Computed values

Q: What does r2SCAN meta-GGA give for the (1 0 0) facet of aragonite-type lanthanum borate (top layer BO3, then 2 La, from the bulk band edges)?
A: The electron affinity is 1.01 eV.

Task: estimate the r2SCAN+rVV10 result for the (0 0 1) facet of tetragonal ordered Mg0.5Cd0.5GeAs2 [I-4, #82] (top layer half a plane of As, then CdGe, from the bulk band edges).
Answer: electron affinity 4.48 eV